Simulation summary

Formula & Symmetry & Case & Method & Result \\
\hline
monoclinic Co2Ru5 & C2/m, no. 12 & - & r²SCAN & formation energy per atom 0.0 eV per atom \\
orthorhombic LiCN (lithium cyanide) & Cmcm, no. 63 & (101)-oriented surface & r²SCAN & surface energy γ 0.5 J/m² \\
rhombohedral MnTe6O13 & R-3, no. 148 & - & r2SCAN+U & formation energy per atom -1.3 eV per atom \\
rhombohedral Li2RuNbO6 & R-3, no. 148 & - & r²SCAN & bulk modulus K 90 GPa \\